Within r2SCAN+rVV10, tetragonal Th₅PSe₄ in I4/mmm is found to have a number of electrons in occupied 6d states per Th atom of 2.8, a number of electrons in occupied 5f states per Th atom of 0.6, a band center ε_5f − E_F of occupied Th states of -1.88 eV, a number of electrons in occupied 3p states per P atom of 3.6, a band center ε_3p − E_F of occupied P states of -3.40 eV and a number of electrons in occupied 4p states per Se atom of 4.2.

Within DFT-r2SCAN, tetragonal K₃IO₅ in P4/nmm is found to have a number of electrons in occupied 3p states per K atom of 6.0, an occupied K 3p band center relative to the valence band maximum of -12.19 eV, a number of electrons in occupied 5p states per I atom of 1.5, an occupied I 5p band center relative to the valence band maximum of -5.79 eV, a number of electrons in occupied 2p states per O atom of 5.0 and an occupied O 2p band center relative to the valence band maximum of -2.28 eV.

Within DFT-r2SCAN, orthorhombic Ga₆ZnRh₅ in Immm is found to have a number of electrons in occupied 4d states per Rh atom of 8.4, a band center ε_4d − E_F of occupied Rh states of -3.00 eV, a number of electrons in occupied 3d states per Zn atom of 9.9, a band center ε_3d − E_F of occupied Zn states of -7.95 eV, a number of electrons in occupied 4s states per Ga atom of 1.0 and a band center ε_4s − E_F of occupied Ga states of -7.93 eV.

Within DFT-r2SCAN, monoclinic Zn₂RuPa in P2₁/m is found to have a number of electrons in occupied 6d states per Pa atom of 3.6, a band center ε_6d − E_F of occupied Pa states of -2.95 eV, a number of electrons in occupied 5f states per Pa atom of 1.8, a band center ε_5f − E_F of occupied Pa states of -1.65 eV, a number of electrons in occupied 4d states per Ru atom of 7.4 and a band center ε_4d − E_F of occupied Ru states of -2.81 eV.

Within DFT-r2SCAN, cubic GaAg₆Ca₁₂ in Im3̄ is found to have a number of electrons in occupied 4d states per Ag atom of 9.9, a band center ε_4d − E_F of occupied Ag states of -5.12 eV, a number of electrons in occupied 4s states per Ga atom of 1.7, a band center ε_4s − E_F of occupied Ga states of -5.41 eV, a number of electrons in occupied 4p states per Ga atom of 3.7 and a band center ε_4p − E_F of occupied Ga states of -0.98 eV.

Within DFT-r2SCAN, orthorhombic ZnAg₇Mg₂Sb₂ in Cmmm is found to have a number of electrons in occupied 5p states per Sb atom of 4.4 and a band center ε_5p − E_F of occupied Sb states of -2.93 eV.

PdAgSb4 in P21/c was studied in DFT-r2SCAN, where its number of electrons in occupied 4d states per Pd atom equals 9.2, its band center ε_4d − E_F of occupied Pd states equals -3.86 eV, its number of electrons in occupied 4d states per Ag atom equals 9.7, its band center ε_4d − E_F of occupied Ag states equals -5.52 eV, its number of electrons in occupied 5s states per Sb atom equals 1.8 and its band center ε_5s − E_F of occupied Sb states equals -9.25 eV.

CsMoSbO6 in Ima2 was studied in DFT-r2SCAN, where its number of electrons in occupied 5p states per Cs atom equals 6.0, its occupied Cs 5p band center relative to the valence band maximum equals -5.95 eV, its number of electrons in occupied 4d states per Mo atom equals 3.4, its occupied Mo 4d band center relative to the valence band maximum equals -4.21 eV, its number of electrons in occupied 5s states per Sb atom equals 0.6 and its occupied Sb 5s band center relative to the valence band maximum equals -8.03 eV.